Relaxed structures from a DFT study of a Si vacancy near the interface of Si3N4 on Si(001)

They can include metastable forms and reference structures, such as a clean host or a free molecule. Learned potentials proposed many of the starting structures, and made any amorphous part.

A periodic cell (H18N72Si162), relaxed in r2SCAN:
252
Lattice="11.5491 0 0 0 11.5491 0 0.5542 0.4135 28.1478" pbc="T T T"
N 6.827 3.535 0.017
Si 6.553 8.955 0.03
N 11.371 5.061 0.099
N 6.533 10.641 0.112
H 0.053 6.03 0.286
N 4.011 3.985 0.431
N 4.135 0.245 0.545
Si 9.703 0.451 0.795
Si 9.742 8.46 0.915
Si 9.9 4.555 0.987
Si 2.46 3.493 1.134
Si 5.607 3.806 1.202
Si 2.53 11.535 1.219
Si 2.821 7.708 1.35
Si 5.618 11.416 1.397
Si 5.223 7.821 1.553
Si 9.966 2.346 2.227
Si 2.123 5.651 2.382
Si 9.771 6.374 2.393
Si 5.885 5.788 2.53
Si 9.653 10.165 2.474
Si 5.977 1.909 2.57
Si 2.172 9.632 2.577
Si 2.269 1.811 2.693
Si 5.719 9.669 2.927
Si 8.032 2.109 3.731
Si 0.178 6.001 3.742
Si 0.205 2.099 3.804
Si 7.882 5.996 3.802
Si 0.11 9.826 3.789
Si 3.976 5.722 3.923
Si 7.84 9.787 3.953
Si 4.144 1.885 4.065
Si 3.852 9.683 4.236
Si 7.953 4.004 5.148
Si 0.183 0.164 5.22
Si 7.914 0.203 5.241
Si 0.195 4.036 5.157
Si 0.179 7.864 5.187
Si 4.07 3.867 5.338
Si 7.863 7.827 5.276
Si 3.968 7.645 5.356
Si 4.022 11.617 5.511
Si 2.088 3.94 6.61
Si 6.053 3.934 6.602
Si 9.844 3.948 6.576
Si 9.82 7.77 6.606
Si 9.829 11.643 6.636
Si 2.037 0.118 6.722
Si 6.035 0.101 6.71
Si 5.953 7.748 6.656
Si 2.041 7.758 6.661
Si 6.012 2.045 8.035
Si 9.839 2.03 8.003
Si 2.079 2.053 8.042
Si 2.089 5.832 8.014
Si 6.021 5.817 8.018
Si 9.84 5.837 7.992
Si 2.099 9.68 8.018
Si 5.998 9.674 8.021
Si 9.831 9.68 8.004
Si 4.059 5.801 9.333
Si 0.192 2.017 9.427
Si 4.05 2.019 9.367
Si 7.925 2.008 9.412
Si 0.193 5.801 9.397
Si 7.939 5.809 9.408
Si 0.204 9.634 9.402
Si 7.91 9.638 9.401
Si 4.05 9.658 9.36
Si 4.097 7.694 10.713
Si 0.238 11.584 10.72
Si 4.055 11.595 10.688
Si 7.894 11.59 10.733
Si 0.215 3.925 10.823
Si 4.03 3.921 10.768
Si 7.93 3.907 10.834
Si 0.233 7.694 10.79
Si 7.939 7.714 10.8
Si 9.854 11.59 12.037
Si 5.939 3.892 12.149
Si 2.21 7.604 12.11
Si 5.983 7.652 12.146
Si 2.173 11.54 12.092
Si 5.943 11.544 12.09
Si 2.144 3.881 12.212
Si 9.875 3.926 12.214
Si 9.87 7.736 12.18
Si 5.858 1.923 13.44
Si 9.887 1.905 13.441
Si 2.261 9.546 13.373
Si 2.141 1.888 13.5
Si 6.019 9.592 13.461
Si 9.938 9.732 13.453
Si 5.923 5.755 13.623
Si 9.861 5.853 13.625
Si 2.209 5.767 13.674
Si 7.869 1.916 14.596
Si 0.38 9.582 14.721
Si 7.994 9.65 14.756
Si 3.988 1.853 14.948
Si 11.784 1.861 14.872
Si 4.113 9.501 14.856
Si 7.874 5.764 14.952
Si 11.802 5.906 15.014
Si 4.095 5.675 15.22
Si 7.824 11.635 15.999
Si 7.818 3.676 16.102
Si 11.637 3.824 16.064
Si 7.983 7.776 16.188
Si 3.889 11.392 16.206
Si 0.397 7.867 16.415
Si 4.313 7.737 16.495
Si 3.941 3.576 16.627
Si 1.596 10.528 16.563
Si 11.83 0.764 17.04
H 9.842 9.714 17.249
Si 9.733 3.198 17.335
N 1.469 8.964 17.311
Si 9.878 8.209 17.398
Si 9.528 0.726 17.488
Si 5.973 11.56 17.471
Si 6.262 8.386 17.596
Si 6.125 3.132 17.665
Si 1.645 3.349 17.719
H 1.056 6.848 17.764
N 3.622 7.588 18.119
N 6.23 10.026 18.258
N 0.962 1.788 18.355
N 6.238 1.465 18.487
Si 2.002 7.903 18.601
N 9.768 4.103 18.882
N 6.629 4.276 18.934
N 1.295 4.587 18.91
N 6.156 7.33 18.981
H 6.939 10.078 19.001
N 4.077 5.192 19.362
Si 4.566 6.868 19.375
H 6.981 6.949 19.42
Si 9.798 11.2 19.559
Si 8.196 4.092 19.675
Si 11.308 4.374 19.745
Si 9.752 8.703 19.679
N 11.083 9.935 19.692
N 2.316 9.214 19.913
Si 0.512 1.489 20.045
Si 2.441 5.249 20.03
N 1.817 6.859 20.099
Si 1.1 10.278 20.097
Si 6.393 1.716 20.221
Si 5.341 4.335 20.16
N 8.659 10.056 20.162
N 10.481 0.895 20.456
H 9.833 1.66 20.642
N 7.812 2.641 20.633
N 5.08 2.755 20.684
N 11.936 3.03 20.654
N 1.484 11.746 20.838
H 3.924 10.41 20.878
N 9.152 7.773 21.015
N 8.346 5.084 21.098
N 4.203 7.303 21.092
Si 2.639 8.003 21.117
H 6.023 8.745 21.059
N 10.962 5.222 21.259
N 5.988 0.643 21.535
Si 8.238 9.226 21.645
N 2.876 4.716 21.686
N 5.681 5.156 21.657
H 6.487 5.768 21.678
Si 9.546 6.196 21.696
N 6.519 9.283 21.77
N 3.933 10.602 21.882
Si 8.245 3.633 22.009
Si 11.199 3.624 22.042
Si 4.203 5.874 22.145
Si 4.874 1.891 22.156
Si 2.626 11.709 22.22
N 3.141 1.791 22.299
Si 5.647 10.672 22.306
N 9.753 2.893 22.404
H 11.394 8.916 22.467
Si 2.448 3.34 22.71
N 2.252 8.316 22.731
H 10.94 11.719 22.785
N 11.187 8.029 22.911
N 0.793 3.18 23.186
N 8.893 9.572 23.246
N 9.262 6.433 23.436
N 7.925 3.843 23.724
Si 1.073 7.554 23.682
N 2.062 11.017 23.736
N 5.405 2.095 23.814
Si 9.759 8.109 23.819
N 10.844 11.576 23.792
N 8.199 1.006 23.863
Si 9.079 2.48 23.916
N 4.162 6.112 23.87
N 1.337 5.934 24.007
N 6.021 10.902 24.004
Si 2.619 9.384 24.063
H 4.349 7.982 24.157
Si 9.186 11.128 24.177
N 3.079 3.683 24.258
Si 6.562 0.952 24.452
Si 8.343 5.354 24.492
H 0.553 5.471 24.462
N 4.228 8.931 24.512
Si 2.782 5.338 24.704
Si 0.76 11.643 24.743
Si 11.978 2.856 24.805
N 7.007 6.353 24.871
Si 4.408 2.891 25.02
Si 5.435 5.744 24.974
N 10.275 2.584 25.056
N 1.375 8.563 25.071
Si 5.477 9.821 25.234
N 1.265 1.583 25.507
N 10.095 8.446 25.513
N 5.182 4.235 25.74
N 11.926 4.2 25.862
N 8.788 10.874 25.851
N 9.074 4.917 26.019
Si 11.684 9.087 26.148
N 11.897 10.771 26.1
N 6.553 1.056 26.195
Si 10.3 3.788 26.241
N 3.892 1.811 26.279
N 6.959 8.874 26.267
Si 8.809 9.256 26.334
Si 6.737 7.119 26.435
N 2.772 5.418 26.454
N 5.141 6.608 26.538
N 4.687 10.629 26.477
Si 2.276 1.778 26.924
H 3.947 10.112 26.934
Si 7.975 0.413 27.035
Si 4.995 0.687 26.967
Si 4.404 5.138 27.042
Si 1.389 4.644 27.142
H 10.291 3.283 27.613
Si 8.544 5.099 27.688
N 7.742 6.597 27.685
Si 11.991 11.092 27.788
N 9.018 1.34 27.91
N 2.029 3.242 27.915
N 11.616 9.251 27.939
N 8.842 9.008 28.038
N 2.019 11.928 27.968
H 7.736 2.985 28.122
H 8.342 7.321 28.073
H 2.984 8.277 28.067

A periodic cell (H18N72Si162), relaxed in r2SCAN:
252
Lattice="11.5491 0 0 0 11.5491 0 0.5542 0.4135 28.1478" pbc="T T T"
N 6.837 3.534 0.018
Si 6.559 8.955 0.022
N 11.382 5.055 0.102
N 6.543 10.641 0.11
H 0.06 6.027 0.277
N 4.018 3.977 0.435
N 4.145 0.243 0.551
Si 9.713 0.452 0.785
Si 9.746 8.464 0.91
Si 9.908 4.556 0.986
Si 2.467 3.484 1.133
Si 5.617 3.803 1.201
Si 2.538 11.529 1.218
Si 2.829 7.705 1.344
Si 5.631 11.413 1.397
Si 5.23 7.82 1.546
Si 9.973 2.346 2.221
Si 2.13 5.648 2.373
Si 9.778 6.378 2.387
Si 5.892 5.788 2.524
Si 9.661 10.168 2.47
Si 5.987 1.907 2.567
Si 2.18 9.626 2.575
Si 2.275 1.805 2.691
Si 5.728 9.665 2.924
Si 8.042 2.109 3.725
Si 0.186 6.003 3.733
Si 0.212 2.098 3.797
Si 7.89 5.998 3.793
Si 0.118 9.825 3.784
Si 3.981 5.725 3.913
Si 7.849 9.786 3.948
Si 4.153 1.885 4.059
Si 3.861 9.681 4.232
Si 0.203 4.037 5.145
Si 7.961 4.008 5.138
Si 0.191 0.164 5.213
Si 7.922 0.204 5.233
Si 0.188 7.863 5.181
Si 4.075 3.871 5.325
Si 7.872 7.826 5.271
Si 3.976 7.644 5.353
Si 4.03 11.617 5.503
Si 2.095 3.944 6.598
Si 6.056 3.944 6.586
Si 9.854 3.95 6.562
Si 9.829 7.769 6.599
Si 9.837 11.644 6.626
Si 2.046 0.121 6.713
Si 6.043 0.104 6.7
Si 5.963 7.747 6.652
Si 2.049 7.759 6.657
Si 9.847 2.034 7.987
Si 2.088 2.059 8.029
Si 6.015 2.056 8.012
Si 2.097 5.832 8.008
Si 6.029 5.817 8.016
Si 9.853 5.833 7.981
Si 2.107 9.683 8.01
Si 6.008 9.677 8.01
Si 9.84 9.683 7.993
Si 4.064 5.805 9.332
Si 4.06 9.664 9.349
Si 0.2 2.021 9.41
Si 4.061 2.03 9.351
Si 7.925 2.022 9.383
Si 0.202 5.799 9.392
Si 7.956 5.799 9.397
Si 0.212 9.64 9.393
Si 7.919 9.644 9.388
Si 4.103 7.705 10.709
Si 0.242 11.593 10.706
Si 4.068 11.608 10.667
Si 7.887 11.613 10.698
Si 0.225 3.92 10.818
Si 4.048 3.921 10.765
Si 7.947 3.898 10.834
Si 0.241 7.698 10.777
Si 7.951 7.709 10.772
Si 9.839 11.634 11.996
Si 2.211 7.619 12.107
Si 6.005 7.641 12.12
Si 2.187 11.562 12.068
Si 5.951 11.554 12.073
Si 2.157 3.872 12.2
Si 5.958 3.894 12.15
Si 9.895 3.901 12.225
Si 9.873 7.74 12.157
Si 5.888 1.923 13.44
Si 2.265 9.578 13.357
Si 6.042 9.584 13.415
Si 9.872 9.771 13.375
Si 2.164 1.886 13.505
Si 9.932 1.883 13.486
Si 2.237 5.762 13.644
Si 5.947 5.763 13.622
Si 9.849 5.849 13.595
Si 7.893 1.922 14.612
Si 0.318 9.78 14.619
Si 7.985 9.674 14.748
Si 4.151 9.468 14.813
Si 0.306 1.781 14.947
Si 4.013 1.848 14.946
Si 11.808 5.88 14.935
Si 7.892 5.781 14.967
Si 4.107 5.661 15.204
Si 7.862 11.649 16.023
Si 7.831 3.685 16.115
Si 11.638 3.82 16.062
Si 0.373 7.995 16.051
Si 3.969 11.348 16.147
Si 8.022 7.809 16.192
Si 4.254 7.71 16.494
Si 1.768 10.125 16.503
Si 3.952 3.576 16.628
Si 11.866 0.733 17.229
H 9.831 9.823 17.204
Si 9.741 3.189 17.351
Si 9.96 8.329 17.365
Si 6 11.551 17.477
Si 9.54 0.725 17.561
Si 6.238 8.382 17.582
Si 6.133 3.126 17.675
Si 1.648 3.421 17.716
N 1.091 10.848 17.911
N 3.481 7.498 18.094
H 0.71 7.629 18.168
N 6.232 10.014 18.26
N 0.969 1.907 18.372
N 6.236 1.457 18.492
N 9.785 4.098 18.895
N 6.639 4.263 18.946
N 1.304 4.668 18.91
N 6.104 7.3 18.934
Si 1.97 7.732 18.882
H 6.942 10.053 19.007
N 4.083 5.169 19.396
Si 4.53 6.851 19.373
H 6.908 7.049 19.494
Si 1.152 10.389 19.609
Si 8.208 4.082 19.685
Si 9.796 8.736 19.718
Si 9.832 11.184 19.659
Si 11.321 4.393 19.758
N 2.249 9.15 19.884
N 11.067 9.914 19.865
Si 0.579 1.52 20.07
Si 2.47 5.175 20.112
Si 6.399 1.7 20.234
Si 5.364 4.322 20.183
N 8.622 10.065 20.178
N 1.876 6.77 20.304
N 10.532 0.94 20.469
H 9.873 1.705 20.595
N 7.82 2.627 20.643
N 5.091 2.742 20.7
N 0.441 3.071 20.672
N 1.561 11.735 20.675
H 3.977 10.431 20.809
N 9.13 7.761 21.004
N 8.352 5.073 21.104
N 4.247 7.321 21.105
Si 2.682 8.055 21.183
H 5.94 8.609 21.235
N 10.961 5.232 21.27
N 5.977 0.616 21.535
Si 8.217 9.208 21.644
N 2.93 4.652 21.729
N 5.706 5.154 21.669
H 6.517 5.759 21.686
Si 9.542 6.198 21.698
N 6.502 9.247 21.799
N 3.922 10.548 21.824
Si 8.256 3.624 22.017
Si 11.216 3.637 22.056
Si 2.588 11.653 22.123
Si 4.861 1.861 22.161
Si 4.229 5.865 22.162
N 3.131 1.74 22.302
Si 5.629 10.644 22.303
N 9.77 2.901 22.412
H 11.409 8.862 22.378
Si 2.462 3.287 22.74
N 2.284 8.303 22.781
H 10.951 11.672 22.773
N 11.202 8.02 22.905
N 0.8 3.167 23.201
N 8.893 9.566 23.241
N 9.263 6.434 23.437
N 7.934 3.835 23.731
Si 1.079 7.544 23.692
N 2.049 10.996 23.692
N 5.407 2.089 23.813
Si 9.771 8.112 23.807
N 10.844 11.577 23.784
N 8.2 1 23.855
Si 9.089 2.47 23.918
N 4.172 6.098 23.882
N 1.347 5.921 24.008
N 6.006 10.899 24.003
Si 2.612 9.384 24.093
H 4.337 7.976 24.191
Si 9.19 11.121 24.166
N 3.083 3.659 24.283
Si 6.562 0.945 24.444
Si 8.352 5.351 24.493
H 0.56 5.452 24.451
N 4.227 8.931 24.532
Si 2.788 5.32 24.707
Si 0.768 11.631 24.721
Si 11.98 2.838 24.816
N 7.013 6.345 24.877
Si 4.421 2.878 25.03
Si 5.446 5.731 24.984
N 10.277 2.57 25.069
N 1.377 8.546 25.091
Si 5.482 9.819 25.24
N 1.276 1.566 25.505
N 10.101 8.442 25.507
N 5.194 4.223 25.75
N 8.795 10.872 25.845
N 11.932 4.185 25.869
N 9.085 4.917 26.021
Si 11.683 9.082 26.149
N 11.911 10.764 26.09
N 6.56 1.049 26.19
Si 10.304 3.782 26.244
N 3.903 1.799 26.287
N 6.965 8.871 26.267
Si 8.815 9.253 26.326
Si 6.744 7.115 26.437
N 2.779 5.408 26.458
N 5.149 6.599 26.546
N 4.7 10.62 26.493
Si 2.285 1.766 26.921
H 3.957 10.104 26.946
Si 7.983 0.41 27.028
Si 5.007 0.68 26.973
Si 4.411 5.129 27.046
Si 1.397 4.635 27.144
H 10.29 3.285 27.621
Si 8.553 5.1 27.688
N 7.751 6.597 27.689
Si 11.999 11.09 27.776
N 9.023 1.338 27.906
N 2.036 3.232 27.916
N 11.619 9.254 27.938
N 8.849 9.008 28.033
N 2.028 11.919 27.969
H 7.744 2.984 28.117
H 8.353 7.321 28.07
H 2.991 8.281 28.061

A periodic cell (H18N72Si162), relaxed in r2SCAN:
252
Lattice="11.5491 0 0 0 11.5491 0 0.5542 0.4135 28.1478" pbc="T T T"
N 6.849 3.541 0.02
Si 6.56 8.967 0.045
N 11.39 5.06 0.098
N 6.551 10.654 0.126
H 0.078 6.029 0.275
N 4.029 3.966 0.448
N 4.152 0.258 0.571
Si 9.71 0.463 0.814
Si 9.914 4.569 0.979
Si 9.722 8.471 0.962
Si 2.475 3.487 1.139
Si 5.629 3.809 1.203
Si 2.547 11.539 1.236
Si 2.825 7.727 1.323
Si 5.639 11.428 1.411
Si 5.219 7.835 1.543
Si 9.975 2.371 2.223
Si 2.131 5.668 2.343
Si 9.774 6.392 2.38
Si 5.893 5.806 2.504
Si 9.642 10.193 2.492
Si 5.997 1.923 2.57
Si 2.177 9.637 2.572
Si 2.278 1.819 2.699
Si 5.724 9.677 2.925
Si 8.045 2.144 3.722
Si 0.193 6.038 3.701
Si 0.215 2.13 3.79
Si 7.884 6.029 3.769
Si 0.115 9.854 3.773
Si 3.978 5.752 3.883
Si 7.835 9.817 3.956
Si 4.16 1.912 4.054
Si 3.855 9.705 4.225
Si 0.211 4.087 5.109
Si 7.954 4.057 5.114
Si 0.193 0.195 5.192
Si 7.916 0.241 5.221
Si 7.87 7.849 5.249
Si 0.191 7.89 5.155
Si 4.074 3.908 5.298
Si 3.974 7.664 5.324
Si 4.031 0.094 5.489
Si 9.86 4.017 6.508
Si 9.837 0.134 6.593
Si 2.096 3.994 6.563
Si 6.05 4.002 6.557
Si 2.052 7.791 6.626
Si 5.957 7.775 6.614
Si 9.83 7.803 6.563
Si 6.041 0.144 6.684
Si 2.044 0.158 6.689
Si 9.857 2.106 7.901
Si 9.84 9.718 7.945
Si 2.085 2.11 7.98
Si 6.019 2.116 7.964
Si 2.101 5.873 7.983
Si 6.012 5.87 7.998
Si 9.848 5.88 7.951
Si 2.109 9.715 7.974
Si 6.009 9.698 7.963
Si 0.183 2.091 9.335
Si 4.061 2.106 9.283
Si 7.956 2.103 9.291
Si 4.052 5.871 9.331
Si 0.207 9.681 9.341
Si 4.068 9.7 9.299
Si 7.92 9.667 9.33
Si 7.945 5.849 9.359
Si 0.203 5.854 9.35
Si 7.923 11.683 10.546
Si 0.221 11.662 10.602
Si 4.098 11.674 10.552
Si 4.043 3.969 10.737
Si 0.234 7.749 10.739
Si 7.958 7.746 10.745
Si 4.084 7.779 10.716
Si 7.934 3.946 10.777
Si 0.215 3.974 10.758
Si 9.819 11.619 11.892
Si 2.194 11.682 11.887
Si 6.016 11.694 11.901
Si 5.957 3.914 12.117
Si 2.133 3.957 12.148
Si 9.879 3.964 12.148
Si 2.168 7.743 12.115
Si 6.016 7.708 12.093
Si 9.887 7.735 12.136
Si 6.164 9.77 13.203
Si 9.858 1.913 13.304
Si 2.188 9.803 13.264
Si 9.914 9.768 13.325
Si 2.134 1.938 13.387
Si 5.87 1.938 13.43
Si 2.193 5.845 13.602
Si 5.976 5.78 13.567
Si 9.883 5.849 13.606
Si 4.228 9.841 14.422
Si 11.751 1.501 14.642
Si 7.901 1.879 14.571
Si 0.294 10.173 14.611
Si 8.003 9.699 14.678
Si 3.938 1.911 14.926
Si 7.906 5.745 14.949
Si 11.831 5.876 14.996
Si 4.103 5.743 15.076
Si 4.335 8.029 15.806
Si 8.058 11.628 16.022
Si 11.736 3.533 16.062
Si 7.918 3.615 16.099
Si 7.927 7.808 16.126
Si 0.369 8.231 16.154
Si 4.02 11.4 16.167
Si 3.981 3.652 16.598
Si 2.583 8.798 17.051
N 2.611 10.681 17.099
Si 9.839 3.028 17.34
H 9.599 9.814 17.25
Si 9.98 0.543 17.401
Si 9.835 8.331 17.357
Si 6.045 8.443 17.418
Si 6.113 11.588 17.41
Si 6.174 3.139 17.639
Si 1.766 3.252 17.776
Si 1.292 11.544 17.933
N 6.137 10.021 18.192
N 2.962 7.673 18.392
N 6.266 1.48 18.467
N 1.483 1.636 18.572
H 11.789 7.465 18.649
H 6.408 6.496 18.669
N 5.796 7.309 18.705
N 9.793 4.002 18.866
N 6.633 4.305 18.917
N 1.311 4.557 18.919
H 6.823 9.966 18.959
Si 4.262 6.927 19.34
Si 1.52 7.62 19.333
N 4.007 5.199 19.385
Si 9.804 11.151 19.558
Si 8.21 4.06 19.663
Si 9.679 8.706 19.698
Si 11.306 4.313 19.752
N 10.974 9.842 19.801
Si 1.024 10.364 19.98
Si 5.333 4.341 20.147
Si 0.651 1.421 20.183
Si 6.388 1.693 20.216
Si 2.439 5.061 20.185
N 8.557 10.069 20.158
N 1.891 9.002 20.338
N 10.538 0.894 20.377
H 9.909 1.687 20.472
N 7.804 2.621 20.621
N 1.76 6.571 20.627
N 5.08 2.744 20.677
N 0.425 3.002 20.674
H 3.912 10.368 20.934
N 9.126 7.754 21.032
N 8.362 5.05 21.078
N 4.187 7.284 21.133
N 1.422 11.658 21.078
H 5.956 8.608 21.236
N 10.937 5.167 21.257
Si 2.62 7.908 21.429
N 5.961 0.604 21.523
N 5.736 5.153 21.626
H 6.498 5.817 21.567
Si 9.535 6.174 21.691
Si 8.215 9.212 21.657
N 3.007 4.529 21.76
N 6.501 9.229 21.835
N 3.927 10.507 21.946
Si 8.256 3.608 22
Si 11.209 3.588 22.058
Si 4.872 1.861 22.159
Si 4.258 5.805 22.17
Si 5.64 10.634 22.335
Si 2.617 11.596 22.344
N 3.16 1.691 22.373
N 9.76 2.853 22.4
H 11.5 8.886 22.509
Si 2.477 3.228 22.796
H 11.012 11.622 22.817
N 11.256 8.031 22.999
N 2.362 8.207 23.024
N 0.8 3.132 23.21
N 8.908 9.561 23.252
N 9.28 6.428 23.433
N 7.946 3.836 23.718
N 5.429 2.087 23.818
Si 9.785 8.109 23.829
N 10.871 11.541 23.826
N 8.208 0.986 23.865
Si 9.086 2.46 23.915
N 4.202 6.032 23.888
Si 1.081 7.508 23.854
N 2.106 10.929 23.895
N 6.023 10.888 24.033
N 1.348 5.87 24.054
H 4.416 7.97 24.228
Si 9.202 11.111 24.184
N 3.072 3.617 24.339
Si 2.651 9.313 24.299
Si 6.574 0.939 24.46
Si 8.366 5.349 24.488
H 0.582 5.369 24.498
Si 2.808 5.285 24.729
N 4.278 8.872 24.676
Si 11.977 2.81 24.83
Si 0.765 11.593 24.809
N 7.028 6.341 24.884
Si 5.471 5.701 25
N 10.271 2.559 25.069
Si 4.438 2.855 25.051
N 1.381 8.486 25.27
Si 5.533 9.811 25.295
N 1.262 1.546 25.545
N 10.087 8.427 25.547
N 5.213 4.197 25.771
N 11.934 4.154 25.888
N 8.79 10.868 25.86
N 9.092 4.911 26.017
N 6.57 1.06 26.206
Si 11.655 9.065 26.248
N 11.858 10.75 26.168
N 3.907 1.782 26.302
Si 10.301 3.766 26.25
N 6.972 8.87 26.287
Si 6.755 7.108 26.445
Si 8.81 9.254 26.352
N 2.796 5.393 26.475
N 4.732 10.621 26.532
N 5.171 6.572 26.56
Si 2.29 1.758 26.942
Si 7.993 0.416 27.041
Si 5.021 0.683 26.996
H 4.025 10.086 27.017
Si 4.426 5.111 27.059
Si 1.405 4.623 27.152
H 10.272 3.279 27.628
Si 8.566 5.103 27.685
N 7.77 6.602 27.692
Si 11.995 11.089 27.843
N 9.037 1.342 27.915
N 2.043 3.225 27.931
H 2.996 8.319 28.04
N 11.613 9.247 28.023
N 2.031 11.915 27.994
H 7.752 2.99 28.116
H 8.366 7.329 28.079
N 8.844 9.017 28.061
